clean Rh(111) surface, surface Rh atom (bonded to 9 Rh, and to N of the adsorbate; 0.1 Å above the adsorbate-free surface's top heavy atom; one of 3 alike) beside intact adsorbed N2O, at a coverage of 1.01/nm² | r²SCAN+rVV10 (remark: at best metastable, as a reacted form is lower) | shortest Rh–Rh bond 2.66 Å | longest Rh–Rh bond length 2.77 Å | d(Rh–N_ads) 2.03 Å